Simulation summary

Task: estimate the PBEsol result for a (001) film of RhPt2Bi4 (about 12 Å thick (on the ordered crystal's own axes), with Sn for the outermost Bi).
Answer: mean distance to the nearest neighbour 2.652 Å, height between the outermost atoms 10.56 Å and distance from a replaced site to the nearest atom of the rest of the film 2.605 Å

Q: What does r2SCAN give for a tetragonal CuAsO<sub>4</sub>(110) slab (space group I4<sub>1</sub>md) (9.0 Å film)?
A: The mean distance to the nearest neighbour is 1.803 Å, the distance between the film's outermost nuclei is 8.625 Å and the shortest distance between two atoms is 1.732 Å.

Q: What does r2SCAN give for a tetragonal La-Ti-Pt-Zn compound LaTiPt<sub>2</sub>Zn(100) slab (space group I-4m2) (6.0 Å film)?
A: The mean distance to the nearest neighbour is 2.638 Å, the distance between the film's outermost nuclei is 4.100 Å and the shortest distance between two atoms is 2.478 Å.

Q: What does PBEsol give for the (001) surface of UMn4P2 (space group P42/mnm) (3.6 Å film) (remark: doubtful)?
A: The mean distance to the nearest neighbour is 2.287 Å, the distance between the film's outermost nuclei is 2.621 Å and the shortest distance between two atoms is 2.237 Å.

Task: estimate the r2SCAN result for a monoclinic copper zirconium fluoride CuZrF<sub>6</sub>(100) slab (space group C2/m) (8.6 Å film).
Answer: mean distance to the nearest neighbour 1.901 Å, distance between the film's outermost nuclei 9.111 Å and shortest distance between two atoms 1.756 Å

Q: What does PBEsol give for a film with its surfaces parallel to the (010) planes of yttrium aluminum oxide YAlO<sub>3</sub> (about 11 Å thick (on the ordered crystal's own axes), with Se for the outermost O)?
A: The mean distance to the nearest neighbour is 1.979 Å, the height between the outermost atoms is 11.87 Å and the distance from a replaced site to the nearest atom of the rest of the film is 2.348 Å.

Task: estimate the HSE06+D3 result for a 2D sheet of trigonal palladium vanadium sulfide Pd<sub>3</sub>V<sub>2</sub>S<sub>8</sub> (space group P-3m1) (3 layers).
Answer: mean distance to the nearest neighbour 2.160 Å, height between the outermost atoms 21.67 Å and mean spacing of the layers 6.848 Å

Q: What does r2SCAN give for a tetragonal Zr-Au-Al compound Zr<sub>2</sub>AuAl<sub>2</sub>(100) slab (space group P4/mbm) (16.4 Å film)?
A: The mean distance to the nearest neighbour is 2.676 Å, the distance between the film's outermost nuclei is 15.41 Å and the shortest distance between two atoms is 2.522 Å.

Task: estimate the r2SCAN result for a tetragonal Sr-Ca-Zn compound SrCa<sub>2</sub>Zn<sub>2</sub>(100) slab (space group I4/mmm) (9.8 Å film).
Answer: mean distance to the nearest neighbour 2.881 Å, distance between the film's outermost nuclei 7.832 Å and shortest distance between two atoms 2.395 Å

Task: estimate the r2SCAN result for the (001) surface of CsAgS3 (space group C2/c) (10.3 Å film).
Answer: mean distance to the nearest neighbour 2.427 Å, distance between the film's outermost nuclei 9.574 Å and shortest distance between two atoms 2.074 Å

Task: estimate the r2SCAN result for a tetragonal scandium platinum silicide ScPt<sub>2</sub>Si<sub>2</sub>(100) slab (space group P4/nmm) (7.7 Å film).
Answer: mean distance to the nearest neighbour 2.472 Å, distance between the film's outermost nuclei 6.613 Å and shortest distance between two atoms 2.320 Å

Q: What does r2SCAN give for a hexagonal Sc<sub>4</sub>InC<sub>2</sub>S(11-20) slab (space group P-6m2) (6.7 Å film)?
A: The mean distance to the nearest neighbour is 2.305 Å, the distance between the film's outermost nuclei is 5.728 Å and the shortest distance between two atoms is 2.115 Å.

Task: estimate the r2SCAN result for a monoclinic Y<sub>3</sub>Ge<sub>2</sub>Si<sub>2</sub>(001) slab (space group C2/m) (20.0 Å film).
Answer: mean distance to the nearest neighbour 2.636 Å, distance between the film's outermost nuclei 18.27 Å and shortest distance between two atoms 2.392 Å

Task: estimate the r2SCAN result for a tetragonal Ti-Nb-Zn compound Ti<sub>4</sub>Nb<sub>4</sub>Zn(100) slab (space group I4/mmm) (18.7 Å film).
Answer: mean distance to the nearest neighbour 2.761 Å, distance between the film's outermost nuclei 17.13 Å and shortest distance between two atoms 2.717 Å

Q: What does r2SCAN give for a monoclinic Pd-In-Sn compound Pd<sub>3</sub>InSn(100) slab (space group C2/m) (19.4 Å film)?
A: The mean distance to the nearest neighbour is 2.686 Å, the distance between the film's outermost nuclei is 17.87 Å and the shortest distance between two atoms is 2.617 Å.

Task: estimate the PBEsol result for a trigonal Mn-Ir-Al compound MnIr<sub>3</sub>Al<sub>2</sub>(10-10) slab (space group P-3m1) (7.3 Å film).
Answer: mean distance to the nearest neighbour 2.486 Å, distance between the film's outermost nuclei 5.938 Å and shortest distance between two atoms 2.412 Å